Calculated properties

Task: estimate the LAK on r²SCAN geometries result for a Ga atom (bonded to 4 O; 2.77 Å from the defect) at interstitial H (charge -1; as a hydroxyl; nearest metals Zn at 2.5 Å, Ga at 2.6 Å, Zn at 2.6 Å, Ga at 2.8 Å and In at 2.8 Å) in amorphous InGaZnO$_4$ cooled from the melt at 270 K/ps (remark: such values missed their lab check; a learned potential made the glass; it may ionize in a larger cell; metals trap two of the electrons, and in HSE06 such forms are almost never as stable as charge +1).
Answer: ⁷¹Ga QCC (C_Q) -19.9 MHz